At the r²SCAN level, GaHfScZn (P4mm) shows a magnetic moment of 0.02 Bohr magnetons per atom. At the r²SCAN level, Y4Ga2S (C2/m) shows a modulus of the sulfur nuclear quadrupole coupling e²Qq/h of 2.11 MHz and a position of the highest-frequency peak in the sulfur NQR spectrum of 1.20 MHz. At the r²SCAN level, Au2In2Zn (Pmmn) shows a DOS(EF) of 0.27 per eV per atom. According to r²SCAN+rVV10, Rb2SnI5 (Cm) has a cell volume per atom of 49.0 A^3/atom. At the r²SCAN level, BaGe2Ni5 (Immm) shows a ρ × λ (worst axis) of 18.0 ×10⁻¹⁶ Ω m². According to r²SCAN, yttrium oxysulfate (I-42m) has an E above hull of 61 meV atom⁻¹, an atomization energy per atom of 6.03 eV per atom and a calculated density of 4.45 g/cm^3. At the r²SCAN+rVV10 level, C3H6O2 (P2_1/c) shows a hole effective mass along a direction 16° from [101] of 4.0 m₀, a hole effective mass along b of 4.4 m₀ and a hole effective mass along a direction 35° from [10−1] of 31 m₀. According to r²SCAN+rVV10, Hg2Rb2SeTe2 (C2/m) has a me* along b of 0.16 m₀, an electron mass in a direction 5° away from the perpendicular to the b–c plane of 0.26 m₀ and an effective mass mn* for electrons 5° away from the c axis of 2.8 m₀. At the r²SCAN level, ordered Ti3Ga0.25Al0.75 (Pmmm) shows a largest spin magnetic moment in an atom-centered sphere of 0.66 μB. At the r²SCAN level, SrMg2Ga (Cmcm) shows a reflectance at 450 nm of 69 %, a reflectance at 550 nm of 67 %, a reflectance at 633 nm of 64 % and a reflectance at 650 nm of 63 %. At the r²SCAN level, PSbTiZr (P-6m2) shows an average volume of zirconium atoms by Bader partitioning of 14.5 Å^3, an average volume of titanium atoms by Bader partitioning of 10.7 Å^3, an average volume of antimony atoms by Bader partitioning of 30.2 Å^3 and an average volume of phosphorus atoms by Bader partitioning of 23.2 Å^3. At the r²SCAN+rVV10 level, Ag3Te4Ti (P-43m) shows a N_4d(EF) of Ag in states/(eV·Ag atom) of 0.43, a N_3d(EF) of Ti in states/(eV·Ti atom) of 1.20, a N_5s(EF) of Te in states/(eV·Te atom) of 0.003 and a N_5p(EF) of Te in states/(eV·Te atom) of 1.34.